| compound | system | theory | remark | net Bader charge of the tantalum atom under attack [e] | AIM charge on the departing oxygen atom [e] | atoms-in-molecules (AIM) net charge of the molecule's oxygen [e] | atoms-in-molecules (AIM) net charge of the transferred hydrogen [e] |
|---|---|---|---|---|---|---|---|
| Ta2O5 in non-crystalline form | reaction Ta-O + CH3OH → Ta-OCH3 + H-O of one molecule with one Ta-O bond, at one 2.11 Å bond picked as typical, with the attacked Ta bonded to 6 O, and the leaving O to 3 Ta at angles of 104° and 127° to the bond, in the product | r²SCAN+rVV10 | a learned potential made the glass; other bonds change too; the attacked bond doesn't fully break | 2.93 | -1.32 | -1.21 | 0.65 |